Within r2SCAN+D3(BJ), the (100) surface of BaLi2GeS4 (I-42m) (10.0 Å film) is found to have a CBM depth below vacuum of 3.65 eV.
Within GGA-PBE, monoclinic Ni₃OsB₄ (Pm) is found to have a volume of 8.6 Å³ per atom.